crystal & space group & case & functional & d$_{min}$(I-Al) [Å] & distance from I to the nearest ideal Al lattice site (vacant) [Å] \\
\hline
Al & Fm-3m & I trapped at a vacancy, I next to 12 Al & DFT-r2SCAN & 2.95 & 0.00 \\